Computed values

When the (100) surface of TiNiGeSi [Pmn21] (7.7 Å film) is calculated with PBEsol, the work function is 4.4 eV.